With HSE, we obtain for the hydrogen–iron complex (H_{i}–Fe_{i}) in silicon (Si) (charge 0, spin 3/2, about Cs symmetry, nucleus: Si with 4 Si at 2.34 to 2.42 Å and 1 Fe at 2.49 Å, 2.49 Å from the atom with the most spin) (remark: the isotropic part lacks core polarization) a ²⁹Si Fermi contact term of 4.61 MHz and an anisotropic part b of the silicon-29 hyperfine interaction (where A∥ = a + 2b) of 1.06 MHz.
With r2SCAN on HSE06 geometries, we obtain for B on Si's site next to C on N's site in beta-Si3N4 [P63/m] (charge +1, spin 1/2, on the N site with 3 Si at a mean 1.73 Å, about C1 symmetry, nucleus: Si with 3 N at 1.71 to 1.73 Å and 1 C at 1.88 Å, 1.88 Å from the atom with the most spin) (remark: the isotropic part lacks core polarization) a ²⁹Si Fermi contact term of 28.7 MHz and an anisotropic part b of the silicon-29 hyperfine interaction (where A∥ = a + 2b) of -1.85 MHz.
With r2SCAN on HSE06 geometries, we obtain for the carbon–phosphorus complex (C_{i}–P_{Si}) in 4H-silicon carbide (4H polytype, charge 0, spin 1/2, on the hexagonal site of Si, about Cs symmetry, nucleus: Si with 4 C at 1.83 to 1.89 Å, 3.62 Å from the atom with the most spin, mean of 2 alike) (remark: the isotropic part lacks core polarization) a ²⁹Si Fermi contact term of -13.7 MHz and an anisotropic part b of the silicon-29 hyperfine interaction (where A∥ = a + 2b) of -1.00 MHz.
With HSE, we obtain for interstitial F next to interstitial H in alpha-quartz SiO2 [P3221] (charge -1, spin 1/2, about C1 symmetry, nucleus: Si with 4 O at 1.66 to 1.72 Å and 1 F at 1.70 Å, 2.18 Å from the atom with the most spin) (remark: this charge is never the stable one; the isotropic part lacks core polarization) a ²⁹Si Fermi contact term of 17.8 MHz and an anisotropic part b of the silicon-29 hyperfine interaction (where A∥ = a + 2b) of -0.92 MHz.